interstitial hydrogen near the interface between amorphous La2O3 and the underlying amorphous SiO2, distance to interface 1 = 1.6 Å, in a-La2O3, local coordination 1 La + 1 O at q = +1, 3 La at q = -1 | DFT (r2SCAN) (remark: one site in one model; the H stays a proton, with its electrons on the stack's own atoms; not converged with the cell's size; its depth differs with its charge; the same calculation in HSE06 missed its lab check) | defect effective U parameter centered on charge state 0 -2.88 eV
hydroxylated α-Al2O3(0001) surface (15.3 bridging OH nm⁻²), reaction O-H* + VCl4 → O-VCl3* + HCl (first ligand exchange), cell cross-section 1.37 nm² parallel to the surface | transition-state theory on rev-vdW-DF2//r²SCAN+rVV10 (remark: r2SCAN+rVV10 missed its lab check on barriers; other bonds change too) | log10(rate/s⁻¹) per free site from the gas at 1 Torr, 400 °C 3.3 | log10 of the rate constant in s⁻¹ from the adsorbed state at 100 °C -2.0 | log10 of the rate constant in s⁻¹ from the adsorbed state at 200 °C 1.1 | log10 of the rate constant in s⁻¹ from the adsorbed state at 300 °C 3.2 | log10 of the rate constant in s⁻¹ from the adsorbed state at 400 °C 4.7
amorphous Ti35Al15N50 with one added Li atom, optimized from starting points in the largest free-volume pockets, avg. over sites | PBEsol on r²SCAN geometries (remark: the same calculation in r2SCAN missed its lab check; a learned potential made the glass; single hops understate the barrier to diffusion) | lowest single-hop migration barrier 1.07 eV | solution energy at the transition state of the lowest-barrier hop (bulk Li reference) 0.30 eV
indium zinc oxide (amorphous, 1 In per 2 Zn), Zn atom (with a share of the trapped electrons; neighbours O at 1.97, 1.97 and 2.22 Å; nearest metal Zn at 2.36 Å; 2.2 Å from the defect) at interstitial H (charge -1; as a hydroxyl; nearest metals Zn at 2.2 Å, Zn at 2.5 Å, Zn at 2.6 Å, In at 2.8 Å and In at 2.9 Å) | HSE06 ΔSCF on r²SCAN geometries (remark: not checked against measurements; a learned potential made the glass; it may ionize in a larger cell; metals trap two of the electrons, and in HSE06 such forms are almost never as stable as charge +1; without the cell's charged background, about 0.2 eV higher per unit of positive charge) | Zn 2p chemical shift in binding energy, referenced to the average of all Zn sites in the defect-free film -0.69 eV
binding of Br⁻ to [Cd(H2O)7]²⁺ in water to give [CdBr(H2O)5]⁺ and 2 H2O | ωB97M-V/C-PCM//B3LYP-D4 with no outer waters (remark: the same calculation in ωB97M-V/SMD missed its lab check) | lg K for complex formation at 25 °C 9.5
α-cristobalite SiO2(101) with 4.9 single silanols per nm², etch step (*O)3SiF + HCl(g) + NH3(g) → (*O)2SiClF + *OH + NH3(g) (HCl breaking the Si-O back bond, with NH3 as the proton's relay), 1.63 nm² cell | HSE06-D3(BJ)//r²SCAN+rVV10 with a ωB97M-V cluster correction (remark: not checked against measurements; the product is barely a minimum) | reaction energy from separated reactants to adsorbed products 0.21 eV
amorphous GeS2, reaction Ge-S + NH3 → Ge-NH2 + H-S of one molecule with one Ge-S bond, at one 2.14 Å bond picked for a low transition state, with the attacked Ge bonded to 3 S, and the leaving S to 2 Ge at an angle of 100° to the bond | PBE0-D3(BJ) on r²SCAN+rVV10 geometries (remark: a learned potential made the glass) | calculated HOMO–LUMO gap at Γ of the initial molecule-free cell 2.79 eV | calculated Eg (supercell, Γ, pre-reaction complex) 3.25 eV
*HfF4 → *HfF3 + *F on the Hf/N-terminated HfN(100) facet | RPBE//rev-vdW-DF2 | Ea from the adsorbed reactant 1.19 eV | TS energy vs. gas-phase reactant -0.88 eV
cobalt metal (P63/mmc, hexagonal), under hydrostatic tension | DFT (PBEsol) (remark: past the first instability in PBEsol) | engineering volume strain εV at a direction-averaged linear strain of 20% 72.8 %
monoclinic hafnium(IV) oxide, Lu substitutional on Hf next to an interstitial Cu atom, most stable configuration of each charge state | hybrid DFT (HSE06) (remark: the supercell may bias an open shell's anisotropy; not checked against measurements) | change in formation energy per unit tensile biaxial strain in the (001) plane for charge state +1 with the Fermi level at the valence band maximum -216 meV/% | formation energy strain slope, uniaxial tension ∥ [100], q = +1, EF − E_VBM = 0 -99 meV/%
gas-phase dissociation NbCl4(OSiMe3)⁺ → NbCl4 + OSiMe3⁺ (rearranged) | ωB97M-V//ωB97X-D3(BJ) (remark: not checked against measurements) | E_diss at 0 K 0.44 eV
InGaZnO4 in the amorphous state, In atom (neighbours O at 2.09, 2.12, 2.13 and 2.24 Å; H at 2.12 Å; nearest metal Ga at 3.27 Å; 2.12 Å from the defect) at an O vacancy holding one H (charge 0; as H on metal; the missing O was bonded to 3 In and 1 Zn; nearest metals Zn at 1.8 Å, In at 1.9 Å, In at 2.3 Å, In at 2.3 Å and Ga at 3.5 Å) | LAK on r²SCAN geometries (remark: a learned potential made the glass; it may ionize in a larger cell; this form is never the stable one in HSE06) | spin-up minus spin-down s-electron count in the atomic PAW sphere 0.011 electrons | p-electron spin moment of the atom within its PAW sphere 0.015 electrons | local d spin magnetization in the PAW sphere 0.004 electrons
Ge(111), with one H on each top Ge atom, etch step H(g) → H (on the site's neighbour Ge), with the surface's Ge-Ge parted (the first reaction of H• near the Ge-Ge back bond of (*Ge)3GeH), 1.25 nm² cell | r²SCAN+rVV10 (remark: this method missed its lab check on barriers; another bond may react more easily; no saddle was found; semilocal DFT tends to lower or remove radicals' barriers) | barrier height above the first point on the reaction path 0.00 eV
OH⁻ attack on a WO2(OH)-OWO2OH cluster representing WO3 with W–O bond rupture in aqueous medium, reactants plus 3 explicit H2O, etchant conc. 1 M, hydrolysis route | DLPNO-CCSD(T)/CBS//B3LYP-D4 plus ωB97M-V/SMD solvation (remark: this method missed its lab check; the vibrations don't confirm a saddle; includes the metal's uptake of water; the metal may hold too few waters; forms with a further bridge, which can be much lower, were left out) | activation free energy ΔG‡ for breaking the W-O bond at 25 °C (referenced to infinitely separated reactants) -70.5 kJ/mol
amorphous InGaZnO_x (In/Ga/Zn molar ratio 5/1/6), Zn atom (bonded to 4 O at 1.91 to 1.98 Å), defect-free, melt-quenched sample 6 | DFT (r2SCAN) (remark: such values missed their lab check; a learned potential made the glass) | zinc-67 quadrupolar coupling C_Q -7.9 MHz | electric field gradient asymmetry parameter 0.29
monolayer α-In2Se3-type GaInTe3 whose planes run Te, Ga, Te, In, Te from the bottom, AbCaB (6-fold/6-fold, centred middle anion) vs. polar phase with 4-fold metal at bottom, variable cell | DFT (PBEsol) (remark: not checked against measurements; the gap closes away from the polar form, so it's sensitive to the k-mesh) | ΔE relative to the polar phase 233.72 meV per 5-atom cell
Pt single adatom on graphene, 1.5% biaxial stretch | r²SCAN+rVV10 | distance to the closest C atom at the energetically most favorable site 2.07 Å | height h at the preferred adsorption site, above the top atom of the clean surface 2.13 Å | Bader partial charge at the energetically preferred site 0.03 e | adatom spin moment magnitude (Hirshfeld) at the preferred adsorption site 0.00 μ_B
polar orthorhombic (Pca21) Hf0.5Zr0.5O2 with Mg on 6.25% of the cation sites and compensating vacancies on 3.12% of the O sites, clamped to the polar phase's (111) plane at +2% biaxial strain, in its own lowest orientation, one quasi-random Hf15Zr15Mg2O62 cell | r²SCAN+rVV10 (remark: not checked against measurements) | energy above the polar Pca2_1 film -0.2 meV per formula unit
zinc-blende boron nitride, C substitutional on N next to an interstitial H atom, charge 0, Cs symmetry, local vibrational mode: the 2nd highest of 2, a bend or wag of H across its bond to C | DFT (r2SCAN) | harmonic frequency ω 1765 cm-1 | harmonic vibrational frequency of the deuterated defect (H → D) 1384 cm-1 | vibrational frequency in the harmonic approximation with the defect's C labelled as ¹³C rather than ¹²C 1763 cm-1
the reaction WO2Cl2(g) + 1/4 (CH3)3CNH2(g) → W(s) + CO2(g) + 2 HCl(g) + 1/4 NH3(g) | ωB97M-V with measured sublimation enthalpies (remark: this method missed its lab check) | reaction enthalpy ΔH at T = 298 K 0.97 eV
wz-AlN:B,Y with 4.17% B and 4.17% Y as percentages of all cation sites, zero stress, single Al44B2Y2N48 SQS, homogeneous polarization switching via the nonpolar h-BN-like phase | DFT (r2SCAN) | spontaneous polarization Ps (half the switched charge along c) 133.9 μC/cm²
bare, unpassivated (110) InP, surface P atom (bonded to 3 In, and to W of the adsorbate; 0.3 Å below the adsorbate-free surface's top heavy atom) beside the adsorbed product of the step WF6 → WF5* + F*, at a coverage of 0.68/nm² | r²SCAN ΔSCF on r²SCAN+rVV10 geometries (remark: its lab check passed, but had no case like this; the product may have lower forms) | initial-state contribution to the substrate-referenced phosphorus 2p3/2 binding-energy shift 0.14 eV
aluminium (Fm-3m, cubic), interstitial P atom, P_P2 = 1 bar, solid solution only, compounds not considered | PBEsol on rescaled r²SCAN geometries (remark: not checked against measurements) | log10 of the phosphorus solubility (atoms per host atom) at 100 °C -18.4 | log10 of the phosphorus solubility (atoms per host atom) at 400 °C -11.9 | log10 of the phosphorus solubility (atoms per host atom) at 800 °C -8.8
reaction SiF3(CH2NH2) + H2O → CH3(NH2) + SiF3(OH) in aqueous solution, purely implicit solvation in pure water, undissociated molecules at 1 M | ωB97M-V/SMD//B3LYP-D4 (remark: checked against only a few measurements) | free energy of reaction ΔGr (T = 25 °C) -104.3 kJ/mol | electronic reaction energy -94.0 kJ/mol